TlPSeS2 in Immm by r2SCAN+rVV10 -> mean Bader basin volume (Tl) 29.6 Å³, mean Bader basin volume (P) 11.6 Å³, mean Bader basin volume (Se) 27.0 Å³, mean Bader basin volume (S) 28.9 Å³
K2CdTe2 in Ibam by r2SCAN+rVV10 -> mean Bader basin volume (K) 23.9 Å³, mean Bader basin volume (Cd) 21.9 Å³, mean Bader basin volume (Te) 58.5 Å³
GaH₄Br in No. 1 by r2SCAN+rVV10 -> mean Bader basin volume (Ga) 28.1 Å³, mean Bader basin volume (H) 9.8 Å³, mean Bader basin volume (Br) 35.9 Å³
ordered W₀.₂₅Mo₀.₇₅ in No. 65 by DFT (r2SCAN) -> mean Bader basin volume (W) 16.4 Å³, mean Bader basin volume (Mo) 15.5 Å³
Ca2Ag3Au4 in Fmmm by DFT (r2SCAN) -> mean Bader basin volume (Ca) 13.6 Å³, mean Bader basin volume (Ag) 19.8 Å³, mean Bader basin volume (Au) 24.0 Å³
SrAg₃Ga₃ in No. 166 by DFT (r2SCAN) -> mean Bader basin volume (Sr) 19.9 Å³, mean Bader basin volume (Ag) 21.6 Å³, mean Bader basin volume (Ga) 19.5 Å³
TiW₂ in No. 69 by DFT (r2SCAN) -> mean Bader basin volume (Ti) 11.0 Å³, mean Bader basin volume (W) 18.5 Å³
CuIBr in P21/c by r2SCAN+U+rVV10 -> mean Bader basin volume (Cu) 15.4 Å³, mean Bader basin volume (I) 40.6 Å³, mean Bader basin volume (Br) 31.6 Å³